DFT results

According to r²SCAN+rVV10, Cs2HgBrCl3 (Immm, no. 71) has a 5p orbital population per Cs atom (occupied states) of 6.0, an occupied Cs 5p band center relative to the valence band maximum of -7.13 eV, a 5d orbital population per Hg atom (occupied states) of 10, an occupied Hg 5d band center relative to the valence band maximum of -5.83 eV, a 4p orbital population per Br atom (occupied states) of 5.6 and an occupied Br 4p band center relative to the valence band maximum of -1.87 eV.
At the r²SCAN level, Ti2SnP (R3m, no. 160) shows a real relative permittivity (n² − k²) at 633 nm of 5.2 and an imaginary permittivity ε″ at 633 nm of 22.
According to r²SCAN, CsMgGaF6 (Imma, no. 74) has a calculated Eg of 6.8 eV.
According to r²SCAN, Hf2O (Pnnm, no. 58) has a B0 of 183 GPa.
According to r²SCAN, CeCm4N5 (R-3m, no. 166) has an absorptive part of the interband relative permittivity at 3 eV of 6.3 and an absorptive part of the interband relative permittivity at 5 eV of 5.8.
At the r²SCAN+rVV10 level, Fr2CaBr4 (I4/mmm, no. 139) shows a formation enthalpy of -2.2 eV per atom.
According to r²SCAN+rVV10, CsBa2At5 (Immm) has an average Cs Bader charge of 0.84 e, an average Ba Bader charge of 1.45 e and an average At Bader charge of -0.75 e.
According to r²SCAN, Cs3SbF8 (P63mc) has an E_hull of 0.0 meV per atom, a cohesive energy Ec of 3.81 eV per atom, a ρ_calc of 4.62 g cm⁻³ and a formation enthalpy with spin-orbit coupling of -2.839 eV per atom.
According to HSE, Rb2CoF6 (Fm-3m, no. 225) has a magnitude of the largest Co magnetic moment within atomic spheres of 0.94 μB.
At the r²SCAN+rVV10 level, RbAmSe2 (R-3m, no. 166) shows a formation enthalpy of -1.8 eV per atom.
At the r²SCAN level, La2Pd4GaSn (P-3m1) shows a Fermi-level density of states of 0.58 per eV per atom.
According to r²SCAN shifted to the HSE06 gap, Gd5O4(TeO3)2Br3 (C2/m) has a RI (long-wavelength limit) of 2.04, an optical dielectric constant of 4.17, a real part of the complex refractive index at 589 nm of 2.10, a double refraction at long wavelengths of 0.086, a birefringence (λ = 589 nm) of 0.096 and an Abbe number of 27.
According to r²SCAN+rVV10, Ba3SnTe4 (P4/mmm, no. 123) has an electron band mass of 0.23 m_0.
At the r²SCAN level, NbFeNi2 (P4/mmm, no. 123) shows a formation enthalpy of -0.1 eV per atom.
According to r²SCAN, Rh3Pd2Ga3 (Immm, no. 71) has a Fermi-level density of states of 0.64 per eV per atom.
At the r²SCAN+rVV10 level, Sr2SiSe4 (Ama2) shows an average Sr Bader charge of 1.53 e, an average Si Bader charge of 2.22 e and an average Se Bader charge of -1.32 e.
According to HSE, NiAsSe (P21/c) has a magnitude of the largest Ni magnetic moment within atomic spheres of 1.02 μB.
At the r²SCAN level, BaRhOF4 (Pbcm, no. 57) shows a main component Vzz of the EFG tensor at O of 8.65 ×10²¹ V/m², an EFG asymmetry parameter η at the O site of 0.14, an absolute value of the nuclear quadrupole coupling constant of oxygen of 5.35 MHz and an O NQR frequency ν_NQR (highest line) of 1.60 MHz.
At the r²SCAN level, K5TeO6 (C2/m, no. 12) shows a Fermi-level density of states of 0.74 per eV per atom.
At the r²SCAN level, Sr2InPuO6 (P2_1/c, no. 14) shows a me* (DOS) of 18 m_0, an effective conduction band density of states (300 K) of 1.9e+21 per cm³, a separation between the lowest conduction band and the next one of the same spin of 0.00 eV, an E_CBM(opposite spin) − E_CBM of 0.48 eV, a hole effective mass mh* of 4.9 m_0 and a hole DOS mass mdh of 3.8 m_0.
According to r²SCAN+rVV10, Tl2AgUSe4 (P2/m) has an E_hull of 45 meV per atom, a cohesive energy Ec of 3.87 eV per atom, a ρ_calc of 8.24 g cm⁻³ and a formation enthalpy with spin-orbit coupling of -0.758 eV per atom.
According to r²SCAN, BaCu2In5 (Immm, no. 71) has a NN Cu–In separation of 2.60 angstrom and a NN Ba–Cu separation of 3.62 angstrom.
According to r²SCAN, V2MnAl (Immm, no. 71) has a formation enthalpy of -0.3 eV per atom.
At the r²SCAN level, EuBN2 (R-3c) shows an intensity reflection coefficient at 450 nm of 9 %, an intensity reflection coefficient at 550 nm of 14 %, an intensity reflection coefficient at 633 nm of 13 % and an intensity reflection coefficient at 650 nm of 15 %.